Calculated properties

* methylated amorphous SiO₂ as a model for SiOCH, with 2.8 Si–CH₃ nm⁻² and 1.4 OH nm⁻², reaction O-H* + Ru(tmm)(CO)3 → O-Ru(CO)3(tmm·H)* (Ru(tmm)(CO)3 = tricarbonyl(trimethylenemethane)ruthenium) at a full inhibitor layer of benzoic acid (bound by PhCOOH + OH* → C7H5O2* + H2O; 0.7 per nm²), 1.45 nm² cell: ωB97M-V//r²SCAN+rVV10 (remark: not checked against measurements; one patch of a glass that a learned potential made; the slab may have a lower form) apparent barrier (transition state vs. separated reactants) 1.41 eV, energy barrier with respect to the adsorbed state 2.07 eV, shift of the transition-state energy by the inhibitor, inhibited less uninhibited surface, each at its best site 0.78 eV, energy change of reaction from isolated reactants to adsorbed products 0.26 eV